Q: What does r2SCAN+U shifted to the HSE06 gap give for Bi17W3O33 in P1?
A: The n∞ is 2.58, the ion-clamped dielectric constant is 6.63, the refractive index at 589 nm is 2.55, the optical anisotropy Δn in the long-wavelength limit is 0.240, the optical birefringence at 589 nm is 0.334 and the E_onset (direct absorption, α = 1/μm) is 1.54 eV.

Task: estimate the r2SCAN shifted to the HSE06 gap result for SrPdF4 in Fddd.
Answer: n∞ 1.61, ion-clamped dielectric constant 2.60, refractive index at 589 nm 1.64, optical anisotropy Δn in the long-wavelength limit 0.119, optical birefringence at 589 nm 0.124 and Abbe value 25

Task: estimate the r2SCAN+rVV10 shifted to the HSE06 gap result for PdC6N2H18Cl2 in C2/m.
Answer: n∞ 1.67, ion-clamped dielectric constant 2.79, refractive index at 589 nm 1.70, optical anisotropy Δn in the long-wavelength limit 0.109, optical birefringence at 589 nm 0.125 and Abbe value 38

Q: What does r2SCAN+rVV10 shifted to the HSE06 gap give for Nd2(XeF2)5(AsF6)6 in C2/m?
A: The n∞ is 1.50, the ion-clamped dielectric constant is 2.25, the refractive index at 589 nm is 1.51, the optical anisotropy Δn in the long-wavelength limit is 0.167, the optical birefringence at 589 nm is 0.180 and the Abbe value is 52.